HSE06+D3 predicts that Al2InGaSe2S2 (space group P1) has a theoretical density of 3.648 g/cm³, a mean nearest-neighbour distance of 2.358 Å, an a of 7.620 Å, a unit-cell parameter b of 7.622 Å and a unit-cell edge length c of 11.34 Å.